Simulation summary

DFT (PBEsol) run on CdSe2Sn2Te (I4/mmm, no. 139) finished: density of states within about 0.2 eV of the Fermi energy = 0.227 states/eV per atom
DFT (PBEsol) run on 6H-silicon carbide (P63mc, no. 186), strained +3.6% in shear between [11-20] and [1-100] (remark: doubtful: the result may have an error that comes from the set-up or the analysis) finished: CBM effective mass = 0.41 m₀ [experiment: unstrained SiC (6H, P63mc): electron mass 0.61 m_e]
DFT (PBEsol) run on AuCo2In3Ni4 (Pm, no. 6) finished: a-axis length = 5.130 Å, cell parameter along the b axis = 4.019 Å, lattice parameter c = 7.329 Å, calculated density = 9.848 g/cm^3, average distance from each atom to its closest neighbor = 2.451 Å, lattice parameter β (conventional cell) = 94.00 degrees
SOGGA11 run on GaNi3 (I4/mmm, no. 139) finished: atomic volume = 12.3 Å3/atom
HSE06 hybrid DFT run on Hf4ZrTiN4O6 (Cm), at 2 GPa finished: calculated band gap = 3.44 eV
PET-OMAD-S (machine-learned potential) run on AsB4Mo10P (I422, no. 97), uniaxial [100] strain of +1% finished: E(ε) − E(0) = 0.962 meV/atom, tension-positive uniaxial stress = 2.432 GPa
r2SCAN meta-GGA run on Ga4S7Sn (Pc, no. 7), -1% isotropic strain within the (001) plane finished: CBM effective mass = 0.44 m₀
DFT-LDA run on HfN2W (P-6, no. 174), +0.8% isotropic strain within the (10-10) plane finished: density of states within about 0.4 eV of the Fermi energy = 0.163 states/eV per atom, E(ε) − E(0) = 2.818 meV/atom, mean in-plane stress σ∥ (positive = tensile) = 4.959 GPa